Compound  Symmetry  Case  Method  Remark  Result
ditantalum nitride (Ta2N)  P-3m1, no. 164  free-standing (0001) nanofilm (thickness 2.45 nm), 15 atomic layers, both faces Ta-terminated and cut 1.26 Å above the next N layer  PBEsol on rescaled r2SCAN geometries  this method missed its lab check on elements' work functions  Φ 5.00 eV
transition state for the gas-phase protolysis reaction RuCl2(CO)3 + N2H4 → Ru(NH2NH)Cl(CO)3 + HCl  -  singlet path, step 1 of 2  ωB97X-D3(BJ)  -  absolute value of the imaginary frequency 208 cm⁻¹; Hirshfeld fragment charge (first reactant) -0.32 e
H-Si(111) surface with each top Si atom singly terminated  -  etch step (*Si)2SiBr2 → the surface without it + SiBr2(g) (SiBr2 leaving; once the site has reacted with 1 HBr), 1.15 nm² cell  transition-state theory on rev-vdW-DF2//r2SCAN+rVV10  r2SCAN+rVV10 missed its lab check on barriers; the products lie above the transition state; the saddle may be that of another motion  barrier-crossing rate constant at 25 °C, expressed as log10(k/s⁻¹) -23.0; barrier-crossing rate constant at 250 °C, expressed as log10(k/s⁻¹) -6.8; barrier-crossing rate constant at 600 °C, expressed as log10(k/s⁻¹) 1.8
Hf(CH3OH)(MeCp)2(NH) adsorbed on Hf/N-terminated HfN(100)  -  -  RPBE//rev-vdW-DF2  the same calculation in rev-vdW-DF2 missed its lab check; a pose with a barely broken bond is lower; some starts fell apart, so it may be short-lived  E_form (ref. Hf(s), CH4(g), H2O(g), NH3(g), H2(g)) 14.46 eV
HfSiO4  I41/amd  interstitial Co, in the lowest form on its migration path  DFT-HSE06  a rival form or path lies close; not checked against measurements  V_rel (q = 0) 6.8 Å3
a-Si3N4 with 4.3 NH2/nm² and 4.3 NH/nm²  -  etch step (*N)2(*NH)Si(OH) + H2O(g) → (*N)2Si(OH)2···*NH2 (H2O adding across the Si-N back bond (to *NH)), at the Si that starts bonded to O at 1.64, N at 1.71, N at 1.79 and N at 1.86 Å, 1.16 nm² cell  r2SCAN+rVV10  not checked against measurements; one patch of a glass that a learned potential made; one site of one small amorphous model; the surface is metastable, as it has a lower form  E_ads of the reactant (negative if bound) -0.74 eV
rutile GeO2 (P42/mnm) containing 2.2×10²¹ cm⁻³ substitutional Nb on Ge sites (6.25% site fraction)  -  periodic array of neutral dopants, at the undoped r2SCAN lattice, no spin-orbit coupling  DFT-r2SCAN  not checked against measurements; one dopant per cell can't show mixed charge states  host-band free-carrier density normalised to the dopant density 0.00
reaction Rh(hfac)(CO)2* → Rh(hfac)(CO)* + CO* on Rh(211) precovered with 1.1 hfac per nm²  -  1.78 nm² cell, hfac: hexafluoroacetylacetonate  optB88-vdW//rev-vdW-DF2  the same calculation in rev-vdW-DF2 missed its lab check on clean surfaces' barriers  intrinsic activation energy of the surface step, from the adsorbed reactant 0.12 eV; E_TS relative to the gas-phase reactant -3.24 eV